DFT results

Crystal; Symmetry; Method; Mass density [g/cm^3]; Nearest-neighbor distance averaged over all atoms [angstrom]; Lattice parameter a [angstrom]; Length of lattice vector c [angstrom]; Hg-site bond length averaged over the 4 nearest neighbours [angstrom]
Hg₅S₃SeTe; No. 160; PBEsol; 7.766; 2.592; 4.283; 52.72; 2.631